First-principles data

crystal & space group & case & method & result \\
\hline
tetragonal Ti$_{2}$TaZrN$_{4}$ & I4/mmm & - & LDA & near-Fermi-level density of states (DOS, window half-width ≈ 0.2 eV) 0.420 states/eV per atom \\
AlSb & P63/mmc & -2% biaxial strain in the (0001) plane & r2SCAN & near-Fermi-level density of states (DOS, window half-width ≈ 0.2 eV) 0.331 states/eV per atom; average v$_{F}$ 7.680 10⁵ m/s; half-trace of the in-plane stress tensor (compression negative) -1.538 GPa \\
cubic Y$_{3}$GaN & Pm-3m & - & HSE06 & near-Fermi-level density of states (DOS, window half-width ≈ 0.2 eV) 0.335 states/eV per atom \\
rhombohedral Ti$_{2}$TaMo$_{2}$ & R-3m & - & HSE06 & near-Fermi-level density of states (DOS, window half-width ≈ 0.2 eV) 0.745 states/eV per atom \\
orthorhombic Hf$_{2}$BC & Amm2 & - & r2SCAN & near-Fermi-level density of states (DOS, window half-width ≈ 0.2 eV) 0.277 states/eV per atom; average v$_{F}$ 5.938 10⁵ m/s \\
tetragonal PdPtAgZn & I4/mmm & - & r2SCAN+SOC & near-Fermi-level density of states (DOS, window half-width ≈ 0.2 eV) 0.333 states/eV per atom \\
rhombohedral ScRhH$_{6}$ & R-3m & - & PBEsol & near-Fermi-level density of states (DOS, window half-width ≈ 0.2 eV) 0.049 states/eV per atom; modulus of rigidity (Hill average) 43.65 GPa; polycrystalline Young's modulus (Hill) 113.3 GPa; elastic stiffness c11 170.9 GPa; elastic stiffness c12 56.20 GPa; elastic stiffness c13 59.91 GPa \\
TaPt & R-3m & - & WC & near-Fermi-level density of states (DOS, window half-width ≈ 0.2 eV) 0.746 states/eV per atom; average v$_{F}$ 5.641 10⁵ m/s \\
LaCuAl2Ga & I4mm & +1.5% biaxial strain in the (001) plane & PBEsol+D3(BJ) & near-Fermi-level density of states (DOS, window half-width ≈ 0.2 eV) 0.287 states/eV per atom; strain energy 3.508 meV per atom; half-trace of the in-plane stress tensor (compression negative) 2.053 GPa \\
orthorhombic La$_{2}$PtSn$_{3}$ & Imm2 & - & BLYP & near-Fermi-level density of states (DOS, window half-width ≈ 0.2 eV) 0.519 states/eV per atom \\
tetragonal FeCo$_{2}$AlC & P4/mmm & - & r2SCAN & near-Fermi-level density of states (DOS, window half-width ≈ 0.2 eV) 0.425 states/eV per atom; spin polarisation in the vicinity of the Fermi level -19.56 %; largest single-site spin moment (m$_{max}$) 2.110 Bohr magnetons \\
In2CO & R-3m & - & HSE06 & near-Fermi-level density of states (DOS, window half-width ≈ 0.2 eV) 0.063 states/eV per atom; modulus of rigidity (Hill average) 47.06 GPa; polycrystalline Young's modulus (Hill) 127.0 GPa; elastic stiffness c11 218.6 GPa; elastic stiffness c12 120.8 GPa; elastic stiffness c13 81.39 GPa \\